## clean Si(111)-2×2 with adatoms, band of the antisymmetric deformation of GeH3 bonded to Si (2 modes per cell) at the reacting site after the step GeH4(g) → GeH3* + H* (at an adatom and the nearest rest atom (bare Si and bare Si)), 1.5 nm² cell
rev-vdW-DF2 results
remark: not checked against measurements; the product may have lower forms
infrared intensity I<sub>⊥</sub> (per cell, field perpendicular to the surface plane): 0.1 km/mol

## amorphous indium-gallium oxide (2:1 In:Ga), O atom (bonded to 3 In; 3.78 Å from the defect) at an O vacancy holding one H (charge +1; as H on metal; the missing O was bonded to 3 In and 1 Ga; nearest metals In at 2.1 Å, Ga at 2.1 Å, In at 2.4 Å, In at 2.6 Å and In at 3.3 Å)
LAK on r2SCAN geometries results
remark: such values missed their lab check; a learned potential made the glass
C_Q (e²qQ/h) of ¹⁷O: -3.02 MHz

## rutile TiO2 with 2 Y for Ti and 1 O vacancy in 8 formula units, lowest arrangement found, (001) film at -2% biaxial strain, space group Imm2, the ideal rutile cell's axes a ≤ b
PBEsol on r2SCAN+rVV10 geometries results
remark: this method missed its lab check
ε<sub>∞</sub>,aa: 5.39
ε^∞_bb: 5.39
ε<sub>∞</sub> along c: 5.92

## tantalum boride Ta<sub>3</sub>B<sub>4</sub> [No. 71]
optB88-vdW//rev-vdW-DF2 results
remark: not checked against measurements
enthalpy of formation at 298 K (harmonic approximation): -0.729 eV atom⁻¹

## wurtzite Al0.75Sc0.25N with Mg on 8.33% of the cation sites and Si on 8.33% of the cation sites, stress-free, one quasi-random Al28Sc12Si4Mg4N48 cell
DFT-PBEsol results
remark: the same calculation in HSE06 missed its lab check
calculated band gap (counting any defect levels): 2.66 eV

## Si-doped Mo(110) (one substitutional dopant, site 4.4 Å below the surface)
rev-vdW-DF2 results
Si height above the topmost atoms of the clean surface: -4.44 angstrom
distance of Si from the ideal lattice position: 0.07 angstrom
distance between Si and the closest Mo atom: 2.69 angstrom
Bader net atomic charge Q(Si): -0.41 e
largest shift in a host atom's position: 0.07 angstrom

## amorphous indium-zinc oxide (1:5 In:Zn), O atom (bonded to 4 Zn; 3.87 Å from the defect) at interstitial H (charge +1; as a hydroxyl; nearest metals Zn at 2.4 Å, Zn at 2.4 Å, Zn at 2.4 Å, Zn at 2.5 Å and Zn at 2.5 Å)
HSE06 on r2SCAN geometries results
remark: such values missed their lab check; a learned potential made the glass
C_Q (e²qQ/h) of ¹⁷O: 2.74 MHz

## hydroxylated monoclinic HfO2(-111), with 2.3 terminal OH and 2.3 bridging OH per nm², surface Hf atom (bonded to 6 O, and to O of the adsorbate; 1.8 Å below the adsorbate-free surface's top heavy atom; one of 2 alike) beside reacted EtCOOH (split into C3H5O2 (on Hf) and H (on O)), coverage 0.76 per nm²
HSE06 ΔSCF on r2SCAN+rVV10 geometries results
remark: its lab check passed, but had no case like this; its calibration, in a metal, may not carry over; other products may be lower; less sure for a transition metal in a compound
Hf 4f7/2 core ionization energy (relative to the vacuum level of the surface with no adsorbate, calibrated using one experimental peak): 21.44 eV

## low-density a-InGaZnO<sub>4</sub> model with ρ = 5.53 g·cm⁻³, In atom (bonded to 5 O; to 6 O without the defect; 3.39 Å from the defect) at interstitial H (charge -1; as a hydroxyl; nearest metals Ga at 2.3 Å, Ga at 2.4 Å, Ga at 3.0 Å, Ga at 3.0 Å and Ga at 3.1 Å)
LAK on r2SCAN geometries results
remark: such values missed their lab check, which had only other elements; a learned potential made the glass; metals trap two of the electrons, and in HSE06 such forms are almost never as stable as charge +1; includes a lasting rearrangement of the glass
C_Q (e²qQ/h) of ¹¹⁵In: -114 MHz

## the gas-phase dissociative electron attachment e⁻ + SO2 → SO + O⁻
PBE0-D3(BJ)//ωB97X-D3(BJ) results
remark: not checked against measurements
thermodynamic threshold energy at 0 K: 3.94 eV

## an extra O atom in amorphous W4N, in one cell, at the highest saddle of the easiest endless path, with nearby atoms W 2.00, W 2.00, W 2.10, W 2.11 Å away, without zero-point energy
DFT-r2SCAN results
remark: not checked against measurements; the glass itself settled at a site, which makes this unsure; a most stable site has a host atom moved to another place, and a lower one may have been missed; for H in metallic glasses such barriers are mostly above the measured ones; a learned potential made the glass
diffusion energy barrier: 2.21 eV

## a 3-atom Ir cluster on bare hexagonal La2O3(0001), lowest form found, including any reaction with the surface
rev-vdW-DF2 results
remark: the same calculation in r2SCAN+rVV10 missed its lab check; may include a change of the surface itself; it reacts with the surface, and a lower structure may well be missing
binding energy per atom relative to isolated adatoms (positive = bound): 1.58 eV
E/atom above the bulk metal: 2.86 eV
energy released per atom on forming the adsorbed cluster from free gas-phase atoms (positive if exothermic): 4.85 eV

## the reaction CCHCHCHCC* → CCHCHCHC* + C* on Al3Sc(111)
non-spin-polarized r2SCAN+rVV10//rev-vdW-DF2 in VASP results
remark: the same calculation in rev-vdW-DF2 missed its lab check; these minima needn't be the lowest
activation barrier of the forward step, referenced to the local minimum just before the saddle point: 0.680 eV
activation energy for the back reaction from the local minimum just after the saddle point: 0.369 eV

## gas-phase reaction GaCl2(NEtMe) → GaCl(NEtMe) + Cl
a collision-limit estimate on ωB97M-V//PBE0-D3(BJ) results
remark: not checked against measurements
maximum possible log10 k∞ at 200 °C, k∞ in s⁻¹: -29.9
maximum possible log10 k∞ at 300 °C, k∞ in s⁻¹: -21.7
maximum possible log10 k∞ at 400 °C, k∞ in s⁻¹: -16.0

## hydrogenated amorphous silicon nitride (a-SiN:H, 20 at.% H, Si<sub>44</sub>N<sub>62</sub>H<sub>26</sub> supercell), reaction Si-N + H2S → Si-SH + H-N of one molecule with one Si-N bond, at one 1.77 Å bond picked as typical, with the attacked Si bonded to 1 H and 3 N, and the leaving N to 3 Si at angles of 106° and 126° to the bond
r2SCAN+rVV10 results
remark: this method missed its lab check on reaction energies; the glass is a bond-switching model; other bonds change too
Gibbs free energy of reaction at 25 °C with each gas at 1 bar: 2.69 eV
Gibbs free energy of reaction at 400 °C with each gas at 1 bar: 3.37 eV
Gibbs free energy of reaction at 900 °C with each gas at 1 bar: 4.23 eV

## gas-phase reaction RuOF → RuF + O
optB88-vdW//PBE0-D3(BJ) results
remark: not checked against measurements; a ground state's spin is unsure; spin-orbit coupling is treated only roughly
ΔH_298K of reaction: 603.5 kJ/mol

## O_i near the a-HfO<sub>2</sub>/a-InGaZn<sub>4</sub>O<sub>7</sub> interface, 1.9 Å into the amorphous HfO2 from interface 1, bonded to 2 Hf + 1 O at charge +2, bonded to 4 Hf at charge -2
DFT-HSE06 results
remark: one site in one model; a metastable level; the glass itself may hold the carrier; this method missed its lab check
E(0/-1) − E<sub>V</sub>, with E<sub>V</sub> of amorphous InGaZn<sub>4</sub>O<sub>7</sub>: 2.12 eV
separation between the amorphous InGaZn<sub>4</sub>O<sub>7</sub> conduction-band edge and the 0/-1 trap level, E<sub>C</sub> − E<sub>t</sub>: 0.35 eV
E(0/-1) − E<sub>V</sub>, with E<sub>V</sub> of amorphous HfO<sub>2</sub>: 1.88 eV
separation between the amorphous HfO<sub>2</sub> conduction-band edge and the 0/-1 trap level, E<sub>C</sub> − E<sub>t</sub>: 3.67 eV

## the reaction Si(CH3)(CHCH2)* → SiCHCH2* + CH3* on Cu(111)
rev-vdW-DF2 results
remark: not checked against measurements
energy change of the surface reaction, each species adsorbed on its own: 0.87 eV

## Rh(cod)Cp adsorbed on Rh(111) precovered with 3.8 NH per nm², 1.57 nm² cell, cod: 1,5-cyclooctadiene
RPBE//rev-vdW-DF2 results
remark: the same calculation in rev-vdW-DF2 missed its lab check on clean surfaces; it binds differently on the clean surface
adsorption energy difference from the bare surface (positive if weaker): 0.11 eV

## chlorine-covered silicon (001)-2×1 surface with a single subsurface phosphorus atom immediately under the reacting site, reaction SiCl2(g) + Cl* → SiCl3* (insertion in a surface bond) at a surface Si atom, 2.36 nm² cell
RPBE//r2SCAN+rVV10 results
remark: not checked against measurements
adsorption energy before reaction, E(adsorbed) − E(separated): 0.87 eV
reaction energy ΔE, separated reactants → product: -0.25 eV

## bixbyite indium sesquioxide [No. 206], Bi<sub>In</sub> center, on the In site with 6 O neighbours at a mean 2.19 Å, net spin 0 μB at charge +2 and 1 μB at charge +1, in a metastable form at charge +2
HSE06 + one-dimensional multiphonon theory results
remark: the host also self-traps holes; other routes probably dominate; the repulsion is overstated; such values missed their lab check badly, and real capture can be far faster
σ<sub>p</sub> (direct multiphonon, 300 K, q = +1): 1.8e-24 cm²
σ<sub>p</sub> (direct multiphonon, 450 K, q = +1): 2.2e-23 cm²
hole capture coefficient C<sub>p</sub> at 300 K by direct multiphonon capture, initial charge state +1: 9.5e-18 cm³/s
activation energy of the hole capture cross section near 300 K for charge state +1: 0.16 eV

## pristine Ru(0001) compared to a-Ta<sub>2</sub>O<sub>5</sub> with a surface OH density of 4.7 per nm², initial uptake of (benzene)(1,3-cyclohexadiene)ruthenium with no inhibitor, precursor at 10 Pa
transition-state theory on rev-vdW-DF2//r2SCAN+rVV10 (no better than guessing on published processes) results
remark: this method missed its lab check on sticking probabilities; first steps on ideal surfaces, not a film's selectivity; one patch of a glass that a learned potential made; the limits are for a further step that takes 1 s or no time; the slab has a lower form; this approach missed its lab check on selectivity; uptake on Ru(0001) may be too high; uptake on Ta2O5 may be too low
lower bound on log10(r<sub>uptake</sub> on Ru(0001) / r<sub>uptake</sub> on Ta<sub>2</sub>O<sub>5</sub>) at 150 °C: 1.3
lower bound on log10(r<sub>uptake</sub> on Ru(0001) / r<sub>uptake</sub> on Ta<sub>2</sub>O<sub>5</sub>) at 250 °C: 2.1
lower bound on log10(r<sub>uptake</sub> on Ru(0001) / r<sub>uptake</sub> on Ta<sub>2</sub>O<sub>5</sub>) at 350 °C: 2.6
upper limit of the log10 uptake-rate ratio Ru(0001)/Ta<sub>2</sub>O<sub>5</sub> at 150 °C: 14.2
upper limit of the log10 uptake-rate ratio Ru(0001)/Ta<sub>2</sub>O<sub>5</sub> at 250 °C: 15.1
upper limit of the log10 uptake-rate ratio Ru(0001)/Ta<sub>2</sub>O<sub>5</sub> at 350 °C: 15.7

## single water molecule incorporated molecularly or as two hydroxyl groups in amorphous indium gallium zinc oxide (In:Ga:Zn = 10:1:1), at a site beside a void where it rests at charge 0 as two hydroxyls, with O bonded to In at 2.12 Å, In at 2.29 Å, In at 2.30 Å, and O bonded to In at 2.09 Å, In at 2.14 Å
HISS results
remark: a learned potential made the glass; not checked against measurements, and a related check on crystals missed; one site in one model
energy of two hydroxyls relative to the intact molecule: -0.31 eV

## Σ67 (337)[1-10] symmetric tilt grain boundary in diamond-cubic C
DFT-r2SCAN results
remark: a lower structure may exist
nearest-neighbour C–C distance: 1.45 angstrom

## Ti(CH3)2Cp2 adsorbed on Al-terminated Al3Ti(110)
detailed balance with unit sticking on rev-vdW-DF2 results
remark: this method missed its lab check on binding energies; some starts fell apart, so it may be short-lived
log10(k<sub>des</sub>/s⁻¹) at 200 °C: 11.1
log10(k<sub>des</sub>/s⁻¹) at 300 °C: 12.1
log10(k<sub>des</sub>/s⁻¹) at 400 °C: 12.8

## V_N in an a-Al<sub>2</sub>O<sub>3</sub> stack with TiN(001) electrodes on both sides and 5.2 excess O/nm², 4.3 Å inside the electrode from interface 1, at a site bonded to 6 Ti, 8.6×10¹³ per cm²
DFT-r2SCAN results
remark: one site in one model
shortest cross-vacancy Ti-Ti distance: 3.05 angstrom

## CHC* → C2* + H* on the Si-terminated (10-11) surface of hexagonal MoSi<sub>2</sub>
optB88-vdW//rev-vdW-DF2 results
remark: not checked against measurements
energy change of the surface reaction, each species adsorbed on its own: 0.99 eV

## monoclinic zirconium oxide [No. 14], K<sub>i</sub> center
r2SCAN with HSE06 band edges + a polaron self-interaction correction results
remark: a lower state may be missing; such peaks were too low in GaN
vertical emission energy for radiative hole capture by the 0 state: 3.92 eV

## gas-phase reaction Cu(nacnac)(PH3) → Cu(nacnac) + PH3, nacnac: N,N'-dimethyl-2,4-pentanediiminato
a collision-limit estimate on ωB97M-V//PBE0-D3(BJ) results
remark: not checked against measurements
maximum possible log10 k∞ at 200 °C, k∞ in s⁻¹: 5.6
maximum possible log10 k∞ at 300 °C, k∞ in s⁻¹: 7.6
maximum possible log10 k∞ at 400 °C, k∞ in s⁻¹: 8.9

## GaN (wurtzite), Mg content 8.33% and Ti content 8.33% of cation sites, (0001) film at +2% biaxial strain, one quasi-random Ga40Mg4Ti4N48 cell, single domain
DFT-r2SCAN results
remark: the same calculation in r2SCAN+rVV10 missed its lab check
effective piezoelectric coefficient d<sub>33</sub>,f of a clamped film along the film normal: 4.25 pm/V

## OH⁻ attack on a Si(OH)<sub>3</sub>-OSi(OH)<sub>3</sub> cluster representing SiO<sub>2</sub> with Si–O bond rupture in aqueous medium, no further explicit waters, etchant at 1 mol/L, associative path
LC-ωPBE-D3(BJ)/SMD//B3LYP-D4 results
remark: this method missed its lab check; with so few waters the separated reactants lie too high, so the etchant seems too reactive
effective activation Gibbs energy at 25 °C (maximum rise above the lowest preceding minimum, reactants included): 37.1 kJ/mol
log10 of the Eyring rate constant per bond (s⁻¹) at 25 °C and 1 M etchant: 6.3

## SiMeCl3 adsorbed on amorphous Al2O3 with 7.2 OH per nm², coverage 0.90 per nm², intact
r2SCAN+rVV10 results
remark: one small patch, and a learned potential made the glass; the surface is metastable, as it has a lower form; at best metastable, as a reacted form is lower in r2SCAN+rVV10; a bond of the surface opens
distortion energy of the surface on adsorption: 0.65 eV
distortion energy of the adsorbate, E<sub>dist</sub>,ads: 2.58 eV
interaction energy (E<sub>int</sub>) of the distorted fragments, adsorbate and surface: -4.07 eV
nonlocal vdW term of the adsorption energy: -0.43 eV